{"formula": "a free-standing (010) film of 6 cation layers cut from antipolar orthorhombic (Pbca) HfO2", "case": "indexed on a 10.0 × 5.2 × 5.0 Å cell, with 2 HF taken up on each face per 50 Å² cell", "xc": "one-shot HSE06 on r2SCAN+rVV10 orbitals and geometries", "remark": "not checked against measurements; the bare film is only metastable; sensitive to the arrangement of H", "change in ionisation energy from the bare film (from the bulk band edge, mean of both faces) [eV]": -1.44}
{"formula": "a free-standing (100) film of 6 cation layers cut from α-PbO2-type (Pbcn) GeO2", "case": "indexed on a 4.3 × 5.3 × 4.8 Å cell, with 1 H2O taken up on each face per 25 Å² cell", "xc": "one-shot HSE06 on r2SCAN+rVV10 orbitals and geometries", "remark": "not checked against measurements; sensitive to the arrangement of H", "change in ionisation energy from the bare film (from the bulk band edge, mean of both faces) [eV]": -1.16}
{"formula": "substrate-free Hf0.5Zr0.5O2 film with a thickness of 8 cation layers, cut parallel to the (011) plane of the polar Pca21 crystal", "case": "polar axis: c, ordering: alternate Hf and Zr planes, adsorbate loading per face: 1 HCl per 37 Å²", "xc": "r2SCAN+rVV10", "remark": "not checked against measurements; the bare film is only metastable; it may have no barrier to the lower form; sensitive to the arrangement of H; only metastable", "change in ionisation energy from the bare film (from the bulk band edge, mean of both faces) [eV]": 2.05}
{"formula": "freestanding (111)-oriented monoclinic ZrO2 (P21/c) thin film with a thickness of 5 cation layers", "case": "with 3 adsorbed HCl per face in a 49 Å² surface unit cell", "xc": "one-shot HSE06 on r2SCAN+rVV10 orbitals and geometries", "remark": "not checked against measurements; sensitive to the arrangement of H", "change in ionisation energy from the bare film (from the bulk band edge, mean of both faces) [eV]": 1.86}